Computed values

crystal & space group & system & theory & calculated direct band gap [eV] & measured \\
\hline
orthorhombic perovskite barium metatitanate & - & - & HSE06 & 3.789 & BaTiO3 (tetragonal, P4mm): smallest direct gap = 3.13 eV (single crystal, 298 K, from k^2 extrapolation, optical absorption edge) \\
Ba4PtO6 & R-3c & - & PBE & 1.920 & - \\
In2Ga2AlN5 & C2221 & +1% uniaxial strain along [010] & HSE06@PBE & 1.611 & - \\
quartz-type boron orthophosphate & P3$_{1}$21, no. 152 & (0001)-plane biaxial strain: +3% & r2SCAN & 7.794 & - \\
ZnAl2O4 spinel & Fd-3m & -3% biaxial strain in the (001) plane & revPBE & 4.083 & - \\
ordered BaSc$_{2}$Hf$_{0.5}$Zr$_{0.5}$O$_{6}$ & Pm, no. 6 & under 8 GPa & HSE06 & 5.372 & - \\
ordered CuIn$_{0.5}$Ga$_{0.5}$O$_{2}$ & P$\bar{3}$m1, no. 164 & under 12 GPa & PBEsol & 1.242 & - \\
ordered Mg$_{0.5}$Cd$_{0.5}$Te & Cm, no. 8 & - & PBE & 1.362 & - \\